r2SCAN+rVV10 run on C9H4FeN2O4 [P21/c] finished: hole mass (along b) = 44 m_e
r2SCAN run on CaCO3-IIIb [P-1] finished: hole mass (at 9° from [1−1−1]) = 1.4 m_e, hole mass (at 6° from [01−1]) = 3.7 m_e, hole mass (at 14° from [111]) = 35 m_e
r2SCAN run on Pm6ReO12 [R-3] finished: hole mass (in the ab plane) = 27 m_e, hole mass (along c) = 6.8 m_e
r2SCAN run on Cu2HfTeSe2 [C2/m] finished: hole mass (along b) = 0.12 m_e, hole mass (at 5° from c) = 0.59 m_e, hole mass (at 5° from the normal to the bc plane) = 2.8 m_e
r2SCAN+rVV10 run on CsMgRuCl6 [P312] finished: hole mass (in the ab plane) = 21 m_e
r2SCAN run on Li2GaBO4 [I-4] finished: hole mass (in the ab plane) = 3.8 m_e, hole mass (along c) = 2.7 m_e
r2SCAN+rVV10 run on Cs2Mn3S4 [Ibam] finished: hole mass (along a) = 1.9 m_e, hole mass (along b) = 11 m_e
r2SCAN run on Y2Mo3O12 [Pba2] finished: hole mass (along a) = 36 m_e